{"formula": "AlCuGeTe4", "sg": "I-4, No. 82", "xc": "r2SCAN+rVV10", "stiffness matrix element C16 [GPa]": 0.0}
{"formula": "Ba3Cu2O4F2", "sg": "I4/mmm", "xc": "r²SCAN", "magnetic moment per atom [μ_B/atom]": 0.0}